{"formula": "wurtzite GaN", "case": "point defect Ir_Ga, charge +1, spin 1/2, about Cs symmetry, nucleus: Ir with 4 N at 1.97 to 2.00 Å, part of the defect and with the most spin", "xc": "DD-PBE0 on HSE06 geometries", "remark": "transition-metal guests' couplings missed their lab check; the orbital term is left out, and may be large; the isotropic part lacks core polarization", "axial ¹⁹³Ir hyperfine coupling b (A∥ = a + 2b) [MHz]": 24.4}
{"formula": "beta-Si3N4", "sg": "#176", "case": "point defect Ir_Si, charge -2, spin 1/2, about C1 symmetry, nucleus: Ir with 5 N at 2.01 to 2.43 Å, part of the defect and with the most spin", "xc": "DD-PBE0 on HSE06 geometries", "remark": "transition-metal guests' couplings missed their lab check; the ground state is unsure; the orbital term is left out, and may be large; the isotropic part lacks core polarization", "axial ¹⁹³Ir hyperfine coupling b (A∥ = a + 2b) [MHz]": 25.5}
{"formula": "monoclinic HfO2", "case": "point defect Ir_Hf, charge 0, spin 1/2, about C1 symmetry, nucleus: Ir with 6 O at 1.94 to 2.13 Å, part of the defect and with the most spin", "xc": "PBEsol on HSE06 geometries", "remark": "transition-metal guests' couplings missed their lab check; the orbital term is left out, and may be large; the isotropic part lacks core polarization", "axial ¹⁹³Ir hyperfine coupling b (A∥ = a + 2b) [MHz]": -18.9}
{"formula": "bixbyite In2O3", "sg": "#206", "case": "point defect Ir_In, charge +2, spin 1, on the In site with 6 O at a mean 2.18 Å, about Ci symmetry, nucleus: Ir with 6 O at 1.90 to 2.02 Å, part of the defect and with the most spin", "xc": "r2SCAN on HSE06 geometries", "remark": "transition-metal guests' couplings missed their lab check; the orbital term is left out, and may be large; the isotropic part lacks core polarization; in a test radical the isotropic part was over 25% off the all-electron value", "axial ¹⁹³Ir hyperfine coupling b (A∥ = a + 2b) [MHz]": 8.73}